Task: estimate the r2SCAN+U, Reuss's bound at 300 K result for scheelite calcium tungstate.
Answer: Reuss bulk modulus at 300 K by r2SCAN+U 79.3 GPa
As measured, CaWO4 (I41/a) has a bulk modulus of 78 GPa.

Q: What does r2SCAN+U, Reuss's bound at 300 K give for NiPtF6 (space group R-3)?
A: The Reuss bulk modulus at 300 K by r2SCAN+U is 39.7 GPa.

Task: estimate the r2SCAN+U, Reuss's bound at 300 K result for A-site-ordered perovskite LaCu$_{3}$Cr$_{4}$O$_{12}$.
Answer: Reuss bulk modulus at 300 K by r2SCAN+U 213.7 GPa